Simulation summary

Crystal; System; Theory; Remark; Result
hydroxylated β-Ga2O3(010), with 5.8 terminal OH and 5.8 bridging OH per nm²; "reaction O-Ga(NMe2)2* + H2O → O-Ga(NMe2)(OH)* + HNMe2 (co-reactant's ligand exchange; following O-H* + Ga(NMe2)3 → O-Ga(NMe2)2* + HNMe2; the grafted Ga is bonded to one O and one OH of the surface), 1.37 nm² cell"; ωB97M-V//r2SCAN+rVV10; "r2SCAN+rVV10 missed its lab check on barriers; a higher saddle may lie on the way; the saddle covers only a later part of the step; the saddle covers only part of the step"; barrier for the back reaction of the adsorbed products 0.63 eV
threefold-coordinated Ge atom bonded to two Ge and one O, close to the SiO2/Ge(001) interface; 0.6 Å into the Ge from interface 1, total charge 0, reaction: Ge• + HCl → Ge-Cl + H; hybrid DFT (HSE06); "one path at one site in one model; a route with other bond changes is lower; the released atom ends up bonded, not free; an end point may not be fully relaxed; may include a change elsewhere in the stack; more than one step, with one saddle converged; not checked against measurements"; activation energy for the reverse reaction, Ea,r 0.72 eV
near-interface Si dangling bond (back bonds: 2 Si, 1 O) in a HfO2/SiO2/Si(001) stack; 0.6 Å into the Si from interface 1, the upper (001) face of Si against SiO2, total charge +1, reaction: Si-H → bare Si + H in a nearby bond; DFT (r2SCAN); "one path at one site in one model; the products have a lower arrangement; the same calculation in HSE06 missed its lab check"; activation energy for the reverse reaction, Ea,r 0.55 eV
GaN(10-10) terminated by Ga–NH2 and N–H groups (one per surface Ga and N, respectively); reaction NH2* + HCOOH → O2CH* + NH3 (surface group's replacement), in-plane supercell area of 0.99 nm²; r2SCAN+rVV10; "not checked against measurements; a barrierless path may exist; a higher saddle may lie on the way; the saddle covers only a later part of the step; the saddle covers only part of the step"; transition-state energy relative to the adsorbed products 0.61 eV
mono-Br-terminated Ge(100)-(2×1) (one Br bonded to each dimer atom); etch step (*Ge)2(*GeBr)GeBr + F(g) → (*Ge)2GeBrF + *GeBr• (F• breaking the Ge-Ge dimer bond), surface area of 1.28 nm² per cell; r2SCAN+rVV10; "this method missed its lab check on barriers; a barrierless path may exist; any barrier to the etchant's arrival is left out; its electronic state is in doubt; semilocal DFT tends to lower or remove radicals' barriers; the saddle covers only a later part of the step; the saddle covers only part of the step"; backward reaction barrier 0.14 eV
Y2O3(111) (bixbyite, hydroxylated, 3.1 bridging OH per nm²); "reaction O-H* + O-Y(MeCp)2* → (O)2Y(MeCp)* + MeCpH (later ligand exchange; following O-H* + Y(MeCp)3 → O-Y(MeCp)2* + MeCpH; the grafted Y is bonded to one O and one OH of the surface), in-plane supercell area of 1.94 nm²"; RPBE//r2SCAN+rVV10; r2SCAN+rVV10 missed its lab check on barriers; transition-state energy relative to the adsorbed products 0.31 eV
Si DB backed by three Si atoms near the Si(001)/HfO2 interface; 0.7 Å into the Si from interface 2, the lower (001) face of Si against HfO2, total charge 0, reaction: Si• + HF → Si-F + H; hybrid DFT (HSE06); "one path at one site in one model; the released atom ends up bonded, not free; more than one step, with one saddle converged; a carrier stays in the bands, so the reacting atoms have another charge; not checked against measurements"; activation energy for the reverse reaction, Ea,r 1.10 eV
V_N near the Al2O3/GaN(0001) interface; 6.1 Å into the GaN from interface 2, the N face, (000-1), of GaN against Al2O3, total charge +2, reaction: H in the N vacancy → the vacancy + H on a nearby anion; HISS; "one path at one site in one model; the products have a lower arrangement; not checked against measurements"; "activation energy for the reverse reaction, Ea,r 1.08 eV; reaction energy 1.57 eV"
hydroxylated wurtzite ZnO(10-10) with 3.0 terminal OH, 3.0 bridging OH and 3.0 H2O per nm²; reaction O-H* + ZrCp(NMe2)3 → O-Zr(C5H5)(NMe2)2* + HNMe2 (first ligand exchange), A = 1.34 nm² per surface cell; RPBE//r2SCAN+rVV10; "r2SCAN+rVV10 missed its lab check on barriers; a higher saddle may lie on the way; the saddle covers only a later part of the step; the saddle covers only part of the step; the saddle may be that of another motion"; barrier for the back reaction of the adsorbed products 0.24 eV
clean (100) surface of MgO; ligand transfer O* + MoF6 → O-MoF5* + F*, which hands F to a top Mg atom (originally bonded to 5 O), surface area of 1.41 nm² per cell; HSE06-D3(BJ)//r2SCAN+rVV10; "not checked against measurements; a higher saddle may lie on the way; a lower path may exist; includes a rearrangement of the surface; its electronic state is in doubt; the path was followed in a higher electronic state"; backward reaction barrier 0.15 eV
a Ge dangling bond (backed by three Ge) near the interface of Al2O3 on Ge(001); 0.7 Å into the Ge from interface 1, the upper (001) face of Ge against Al2O3, total charge 0, reaction: among the atoms of Ge-H + HF, a step that breaks Ge-F, Ge-H, Ge-O, Al-O, O-Al and O-H and forms Ge-O, Ge-O, Ge-F, Al-O, Al-O, Al-F and H-H; HISS; "one path at one site in one model; a more direct path may be much lower; an end point may not be fully relaxed; may include a change elsewhere in the stack; the climb out of an intermediate well exceeds this barrier; more than one step, with one saddle converged; not checked against measurements"; activation energy for the reverse reaction, Ea,r 1.17 eV
O vacancy near the interface of amorphous HfO2 on one-layer WSe2; 6.3 Å into the amorphous HfO2 from interface 1, total charge 0, reaction: among the atoms of the O vacancy + H2, a step that breaks Hf-O, Hf-O, Hf-O and Hf-H and forms Hf-H and Hf-O; HSE06+D3(BJ); "one path at one site in one model; a more direct path may be much lower; not checked against measurements"; activation energy for the reverse reaction, Ea,r 0.29 eV
rutile TiO2(110), clean surface; reaction AlMe3 → AlMe2* + Me* (dissociative adsorption), A = 1.15 nm² per surface cell; r2SCAN+rVV10; "this method missed its lab check on barriers; a barrierless path may exist; other bonds change too; sensitive to the slab's thickness"; backward reaction barrier 0.35 eV
bare α-Al2O3(0001); ligand transfer O* + COCl2 → O-COCl* + Cl*, which hands Cl to a top Al atom (originally bonded to 3 O), 1.37 nm² cell; ωB97M-V//r2SCAN+rVV10; "not checked against measurements; includes a rearrangement of the surface; the barrier may be largely the molecule's release from another site"; backward reaction barrier 2.37 eV
O vacancy near the interface of amorphous HfO2 on one-layer MoS2; 1.6 Å into the amorphous HfO2 from interface 2, total charge 0, reaction: the O vacancy + H2 → 2 H on its cations; RPBE; "one path at one site in one model; not checked against measurements"; activation energy for the reverse reaction, Ea,r 0.58 eV
hydroxylated monoclinic-phase HfO2(-111) at 2.3 terminal plus 2.3 bridging OH per nm²; "reaction O-SiH(NMe2)2* + H2O → O-SiH(NMe2)(OH)* + HNMe2 (co-reactant's ligand exchange; following O-H* + SiH(NMe2)3 → O-SiH(NMe2)2* + HNMe2; the grafted Si is bonded to one O of the surface), in-plane supercell area of 1.31 nm²"; r2SCAN+rVV10; "this method missed its lab check on barriers; a higher saddle may lie on the way; the barrier may be largely the molecule's release from another site; the by-product is still bonded"; transition-state energy relative to the adsorbed products 0.60 eV